Simulation summary

1. low-density a-SiO2, reaction Si-O + HCl → Si-Cl + H-O of one molecule with one Si-O bond, one 1.62 Å bond taken as typical, in a 129° Si–O–Si linkage with 4 O on the attacked Si and 2 Si on the leaving-group O, on reaching the transition state: r2SCAN+rVV10 (remark: the glass is a bond-switching model) q_Bader(attacked Si) 3.21 e, AIM charge on the departing oxygen atom -1.53 e, Bader effective charge of the Cl atom originating from the molecule -0.73 e, QTAIM charge of the transferred H atom 0.67 e